Computed values

Compound, Symmetry, Functional, E_f [eV atom⁻¹]
Ca4SbS2, Cmcm, r2SCAN+rVV10, -1.80
Pd8Sb, I4/mmm, r2SCAN meta-GGA, -0.21
Ag7Nb(SO4)6, R-3, r2SCAN meta-GGA, -1.26
Y6SnGe2Se3, C2/m, r2SCAN+rVV10, -1.58
KCoVS3, P2_1/m, r2SCAN meta-GGA, -1.07
Ti7Br16, P2_1/c, r2SCAN+U+rVV10, -1.44
Li3Sm3ZrSe8, R-3m, r2SCAN+rVV10, -1.86
C24H21F2NO3, P1, r2SCAN+rVV10, -0.23